Computed values

1. Hf4AlC2Se [P-6m2], +0.75% biaxial strain in the (0001) plane: SG4 calculated band gap 0.00 eV
2. Nb<sub>3</sub>Ru<sub>5</sub>Ti<sub>2</sub> [P4/mmm], at 10 gigapascals: r2SCAN+SOC calculated band gap 0.00 eV
3. MgCdGe [F-43m]: HISS calculated band gap 0.20 eV
4. Cs2PbZn2S4 [C2/m]: DFT (PBEsol) calculated band gap 1.51 eV
5. CdHg<sub>3</sub>S<sub>2</sub>Se<sub>2</sub> [R-3m]: r2SCAN-L calculated band gap 0.00 eV
6. AlB2-type B<sub>2</sub>Ta [P6/mmm], -1.5% uniaxial deformation along [0001], cell otherwise fixed: HSE06 hybrid DFT calculated band gap 0.00 eV; vs experiment: unstrained B2Ta (P6/mmm): band gap = 0 eV (metallic, no gap)
7. Al<sub>5</sub>AsSb<sub>4</sub> [I-4]: evGW0@r2SCAN calculated band gap 1.85 eV
8. LiAgBi2Se4 [P2/m]: GW (G0W0@r2SCAN) calculated band gap 0.72 eV
9. CaSc<sub>2</sub>Te<sub>4</sub> [I422]: B1WC calculated band gap 1.56 eV
10. KLaO<sub>6</sub>Sn<sub>2</sub> [P4/mmm]: SCAN calculated band gap 2.19 eV
11. C<sub>8</sub>H<sub>14</sub>O<sub>4</sub> [P1], (010)-plane biaxial strain: -1%: r2SCAN+D3(BJ) calculated band gap 5.66 eV
12. Ge2Si5C [P3m1], at 3 GPa: HSE06 hybrid DFT calculated band gap 0.00 eV